Crystal  Space group  Functional  Result
tetragonal AuPdFe  I4mm, tetragonal  r²SCAN  interband ε$_{2}$ at 3 eV 12; interband ε$_{2}$ at 5 eV 5.5
cubic Ta$_{3}$CaBa$_{4}$O$_{12}$  Im$\bar{3}$m, cubic  r²SCAN  interband ε$_{2}$ at 3 eV 0.02; interband ε$_{2}$ at 5 eV 4.1
tetragonal Ga$_{4}$Pd$_{3}$RhLa$_{2}$  P$\bar{4}$m2, tetragonal  r²SCAN  interband ε$_{2}$ at 0.5 eV 83; interband ε$_{2}$ at 0.75 eV 56; interband ε$_{2}$ at 1 eV 44; interband ε$_{2}$ at 1.25 eV 27; interband ε$_{2}$ at 1.5 eV 19; interband ε$_{2}$ at 2 eV 17
tetragonal Ag$_{3}$Ba$_{2}$LiSb$_{4}$  P$\bar{4}$m2, tetragonal  r2SCAN+rVV10  interband ε$_{2}$ at 0.5 eV 24; interband ε$_{2}$ at 0.75 eV 14; interband ε$_{2}$ at 1 eV 7.8; interband ε$_{2}$ at 1.25 eV 5.0; interband ε$_{2}$ at 1.5 eV 3.9; interband ε$_{2}$ at 2 eV 7.4
CaRuP  P4/nmm  r²SCAN  interband ε$_{2}$ at 3 eV 11; interband ε$_{2}$ at 5 eV 7.8
hexagonal AlZnTi$_{4}$O$_{2}$  P$\bar{6}$m2, hexagonal  r²SCAN  interband ε$_{2}$ at 0.5 eV 52; interband ε$_{2}$ at 0.75 eV 39; interband ε$_{2}$ at 1 eV 46; interband ε$_{2}$ at 1.25 eV 32; interband ε$_{2}$ at 1.5 eV 27; interband ε$_{2}$ at 2 eV 22
tetragonal Ga$_{2}$CuNi$_{9}$  P4/mmm, tetragonal  r²SCAN  interband ε$_{2}$ at 0.5 eV 76; interband ε$_{2}$ at 0.75 eV 85; interband ε$_{2}$ at 1 eV 64; interband ε$_{2}$ at 1.25 eV 38; interband ε$_{2}$ at 1.5 eV 28; interband ε$_{2}$ at 2 eV 20
tetragonal AgRu$_{2}$Hf$_{3}$  P4/mmm, tetragonal  r²SCAN  interband ε$_{2}$ at 3 eV 12; interband ε$_{2}$ at 5 eV 12
orthorhombic Ni$_{4}$Ti$_{3}$P$_{4}$  Immm, orthorhombic  r²SCAN  interband ε$_{2}$ at 0.5 eV 51; interband ε$_{2}$ at 0.75 eV 33; interband ε$_{2}$ at 1 eV 30; interband ε$_{2}$ at 1.25 eV 27; interband ε$_{2}$ at 1.5 eV 22; interband ε$_{2}$ at 2 eV 21
hexagonal Rh$_{6}$SrGe$_{4}$  P$\bar{6}$m2, hexagonal  r²SCAN  interband ε$_{2}$ at 0.5 eV 36; interband ε$_{2}$ at 0.75 eV 45; interband ε$_{2}$ at 1 eV 38; interband ε$_{2}$ at 1.25 eV 28; interband ε$_{2}$ at 1.5 eV 27; interband ε$_{2}$ at 2 eV 23
tetragonal Ni$_{3}$Ti$_{2}$Mg  P4/mmm, tetragonal  r²SCAN  interband ε$_{2}$ at 3 eV 19; interband ε$_{2}$ at 5 eV 7.9
monoclinic GaNiBa  C2/m, monoclinic  r2SCAN+rVV10  interband ε$_{2}$ at 3 eV 7.3; interband ε$_{2}$ at 5 eV 4.5
CaAcMg2  Fm-3m  r²SCAN  interband ε$_{2}$ at 3 eV 9.0; interband ε$_{2}$ at 5 eV 2.7
Dy2CuGe6  Amm2, orthorhombic  r²SCAN  interband ε$_{2}$ at 0.5 eV 77; interband ε$_{2}$ at 0.75 eV 73; interband ε$_{2}$ at 1 eV 52; interband ε$_{2}$ at 1.25 eV 35; interband ε$_{2}$ at 1.5 eV 30; interband ε$_{2}$ at 2 eV 23
monoclinic Pb$_{4}$La$_{3}$Li$_{2}$  C2/m, monoclinic  r²SCAN  interband ε$_{2}$ at 0.5 eV 31; interband ε$_{2}$ at 0.75 eV 19; interband ε$_{2}$ at 1 eV 19; interband ε$_{2}$ at 1.25 eV 21; interband ε$_{2}$ at 1.5 eV 23; interband ε$_{2}$ at 2 eV 18
tetragonal PdRuZr$_{6}$  I4/mmm, tetragonal  r²SCAN  interband ε$_{2}$ at 3 eV 16; interband ε$_{2}$ at 5 eV 9.9
rhombohedral ZrSrSb$_{2}$  R$\bar{3}$m, rhombohedral  r2SCAN+rVV10  interband ε$_{2}$ at 0.5 eV 1.6; interband ε$_{2}$ at 0.75 eV 14; interband ε$_{2}$ at 1 eV 23; interband ε$_{2}$ at 1.25 eV 20; interband ε$_{2}$ at 1.5 eV 17; interband ε$_{2}$ at 2 eV 6.8
hexagonal AlIrMg$_{2}$  P6$_{3}$/mmc, hexagonal  r²SCAN  interband ε$_{2}$ at 0.5 eV 56; interband ε$_{2}$ at 0.75 eV 27; interband ε$_{2}$ at 1 eV 16; interband ε$_{2}$ at 1.25 eV 17; interband ε$_{2}$ at 1.5 eV 12; interband ε$_{2}$ at 2 eV 12
Zr6IrIn  R-3  r²SCAN  interband ε$_{2}$ at 3 eV 14; interband ε$_{2}$ at 5 eV 9.4
hexagonal In$_{3}$RuY$_{3}$Si$_{2}$  P$\bar{6}$2m, hexagonal  r²SCAN  interband ε$_{2}$ at 0.5 eV 12; interband ε$_{2}$ at 0.75 eV 19; interband ε$_{2}$ at 1 eV 20; interband ε$_{2}$ at 1.25 eV 20; interband ε$_{2}$ at 1.5 eV 19; interband ε$_{2}$ at 2 eV 18
Sr2RhPtZn  Imm2  r²SCAN  interband ε$_{2}$ at 0.5 eV 31; interband ε$_{2}$ at 0.75 eV 27; interband ε$_{2}$ at 1 eV 18; interband ε$_{2}$ at 1.25 eV 16; interband ε$_{2}$ at 1.5 eV 18; interband ε$_{2}$ at 2 eV 12
Sc2CuZn  P4/mmm  r²SCAN  interband ε$_{2}$ at 0.5 eV 43; interband ε$_{2}$ at 0.75 eV 14; interband ε$_{2}$ at 1 eV 8.7; interband ε$_{2}$ at 1.25 eV 10; interband ε$_{2}$ at 1.5 eV 11; interband ε$_{2}$ at 2 eV 10
cubic RuCo$_{7}$  Fm$\bar{3}$m, cubic  r²SCAN  interband ε$_{2}$ at 0.5 eV 92; interband ε$_{2}$ at 0.75 eV 53; interband ε$_{2}$ at 1 eV 42; interband ε$_{2}$ at 1.25 eV 38; interband ε$_{2}$ at 1.5 eV 32; interband ε$_{2}$ at 2 eV 25
Ca8PdAu2  C2/m  r²SCAN  interband ε$_{2}$ at 3 eV 2.1; interband ε$_{2}$ at 5 eV 3.1